Task: estimate the VASP (HSE06 single points, Freysoldt) result for three-coordinated O vacancy next to Ta and Al dopants in HfO₂ (Δμ(O) = −4 eV).
Answer: first-electron trap depth 1.73 eV, optical ionisation energy of the first captured electron 3.12 eV, U value of the defect 0.0734 eV and BE 0.857 eV

Q: What does VASP (PBEsol, Makov-Payne) give for the isolated Ga center in Y₂O₃:Ga for Δμ(O) = −2 eV?
A: The first-electron trap depth is 0.235 eV, the optical ionisation energy of the first captured electron is 1.38 eV, the U value of the defect is -0.564 eV and the BE is 0.000 eV.